Simulation summary

(50-54) twin grain boundary in WC-structure TaN by r²SCAN (remark: not checked against measurements; a lower structure may exist; the cut leaves faces that lie above the crystal's plain ones) -> ideal work of separation 4.20 J/m²
oxygen vacancy in amorphous InGaZnO$_4$ (cooling rate 3 K/ps), N = 168 atoms, sample 4 by HSE06 (relaxed in HSE06) + transition-state theory with r²SCAN prefactors (remark: a learned potential made the glass; not checked against measurements) -> log10 D (cm²/s) at 100 °C, q = +2 -29.4, log10 D (cm²/s) at 200 °C, q = +2 -23.1, log10 D (cm²/s) at 300 °C, q = +2 -19.0, log10 D (cm²/s) at 400 °C, q = +2 -16.2